DFT results

When orthorhombic TiZrSc₆ in Pmm2, No. 25 is calculated with SOGGA11, the theoretical E_gap is 0.00 eV.

When Sc2S3 (Fddd) is measured, the band gap is 2.8 eV. We ran HSE on orthorhombic scandium(III) sulfide in Fddd, No. 70 and found that its theoretical E_gap is 2.00 eV.